Simulation summary

Q: What does r2SCAN give for CsC4O3N2H4I (P-1, triclinic)?
A: The mean vibrational wavenumber of the Cs sublattice is 52 cm⁻¹, the mean vibrational wavenumber of the C sublattice is 936 cm⁻¹, the mean vibrational wavenumber of the O sublattice is 489 cm⁻¹, the mean vibrational wavenumber of the N sublattice is 748 cm⁻¹, the mean vibrational wavenumber of the H sublattice is 1673 cm⁻¹ and the mean vibrational wavenumber of the I sublattice is 53 cm⁻¹.

Task: estimate the r²SCAN + SOC result for n-type conduction in Y2SrGeN4 (Cmcm, orthorhombic).
Answer: maximum PF/τ at 300 K with a Seebeck coefficient of at least 100 μV/K in magnitude 3.7 ×10¹⁰ W/(m K² s), maximum PF/τ at 600 K with a Seebeck coefficient of at least 100 μV/K in magnitude 12 ×10¹⁰ W/(m K² s) and maximum PF/τ at 900 K with a Seebeck coefficient of at least 100 μV/K in magnitude 27 ×10¹⁰ W/(m K² s)

Task: estimate the r²SCAN+rVV10 result for Sr4AsNTe (Cmcm, orthorhombic) (remark: has imaginary modes).
Answer: frequency of the most unstable phonon mode -13 cm⁻¹ and maximum phonon wavenumber 472 cm⁻¹

Q: What does r2SCAN give for Au3P11 (Cm, monoclinic) (temp. 300 K)?
A: The median vg (heat carriers, lowest-κ direction) is 0.74 km s⁻¹ and the median relaxation time τ of the heat carriers in the most thermally resistive direction is 1.8 ps.

Q: What does r²SCAN and HSE06 give for Al2MnSe2S2 (C2, monoclinic)?
A: The static dielectric constant ε0 is 7.4.

Task: estimate the r2SCAN result for MgZnS2 (Pna21).
Answer: elastic modulus c44 23.9 GPa, elastic modulus c55 22.4 GPa and elastic modulus c66 26.2 GPa

Task: estimate the r²SCAN+rVV10 result for SrBaGeS4 (P21/m, monoclinic).
Answer: energy above hull (E_hull) 0.0 meV atom⁻¹, cohesive energy 4.64 eV atom⁻¹ and density 3.85 g/cc

Q: What does r2SCAN give for W2CuTmO8 (P2/c, monoclinic)?
A: The one-dimensional r.m.s. amplitude of vibration of thulium atoms at 0 K is 0.033 Å, the one-dimensional r.m.s. amplitude of vibration of copper atoms at 0 K is 0.053 Å, the one-dimensional r.m.s. amplitude of vibration of tungsten atoms at 0 K is 0.029 Å and the one-dimensional r.m.s. amplitude of vibration of oxygen atoms at 0 K is 0.057 Å.

Q: What does r²SCAN+rVV10 and r²SCAN give for Ba2CaSe3 (P-3m1)?
A: The electron Fröhlich coupling constant is 1.84, the electron polaron binding energy Ep is 47 meV, the electron polaron effective mass is 0.61 m₀, the αh is 2.11, the hole-polaron binding energy Eb is 54 meV and the polaron-renormalized hole effective mass is 0.87 m₀.

Q: What does r2SCAN give for CoLaSi3 (I4mm, tetragonal)?
A: The mean vibrational wavenumber of the La sublattice is 125 cm⁻¹, the mean vibrational wavenumber of the Co sublattice is 227 cm⁻¹ and the mean vibrational wavenumber of the Si sublattice is 264 cm⁻¹.

Q: What does r2SCAN give for Be2NaRb3F8 (P-3m1, trigonal) (remark: has imaginary modes)?
A: The frequency of the most unstable phonon mode is -22 cm⁻¹, the maximum phonon wavenumber is 952 cm⁻¹ and the frequency of the highest longitudinal optical (LO) mode at the Γ point is 952 cm⁻¹.

Task: estimate the r2SCAN result for Ir3VCa2 (P63/mmc, hexagonal).
Answer: superconducting Tc for a Coulomb pseudopotential of 0.10 1.4 K and superconducting Tc for a Coulomb pseudopotential of 0.16 0.33 K

Task: estimate the r²SCAN + SOC result for holes in C2H4N8O2Rb2 (P21/c) (remark: The holes are so heavy that they may hop rather than move in bands, which the calculation assumes).
Answer: thermoelectric power (TEP) at 900 K with doping of 1e+18 per cubic centimetre 770 μV/K, thermoelectric power (TEP) at 900 K with doping of 1e+19 per cubic centimetre 572 μV/K, thermoelectric power (TEP) at 900 K with doping of 1e+20 per cubic centimetre 373 μV/K and thermoelectric power (TEP) at 900 K with doping of 1e+21 per cubic centimetre 166 μV/K

Q: What does r²SCAN+rVV10 give for defect chalcopyrite Ga2ZnTe4?
A: The lattice vibrational free energy at 50 K is 23 meV atom⁻¹, the lattice vibrational free energy at 100 K is 16 meV atom⁻¹, the lattice vibrational free energy at 200 K is -10 meV atom⁻¹, the lattice vibrational free energy at 298 K is -47 meV atom⁻¹, the lattice vibrational free energy at 600 K is -205 meV atom⁻¹ and the lattice vibrational free energy at 1000 K is -475 meV atom⁻¹.

Q: What does r2SCAN give for NaAsS2 (P21/c, monoclinic)?
A: The lattice vibrational free energy at 50 K is 34 meV atom⁻¹, the lattice vibrational free energy at 100 K is 30 meV atom⁻¹, the lattice vibrational free energy at 200 K is 11 meV atom⁻¹, the lattice vibrational free energy at 298 K is -19 meV atom⁻¹, the lattice vibrational free energy at 600 K is -151 meV atom⁻¹ and the lattice vibrational free energy at 1000 K is -386 meV atom⁻¹.

Task: estimate the r2SCAN result for Au4Sc (I4/m, tetragonal).
Answer: superconducting Tc for a Coulomb pseudopotential of 0.10 0.00 K and superconducting Tc for a Coulomb pseudopotential of 0.16 0.00 K